{"formula": "Ca3Ce3La7N13", "sg": "No. 146", "xc": "DFT (r2SCAN)", "average volume per atom [A^3/atom]": 17.3}
{"formula": "IPZn2", "sg": "No. 122", "xc": "r2SCAN+rVV10", "average volume per atom [A^3/atom]": 25.2}
{"formula": "B2MoS4", "sg": "No. 164", "xc": "r2SCAN+rVV10", "average volume per atom [A^3/atom]": 15.6}
{"formula": "ZnBeSiTe4", "sg": "I-4", "xc": "hybrid DFT (HSE06)", "average volume per atom [A^3/atom]": 28.4}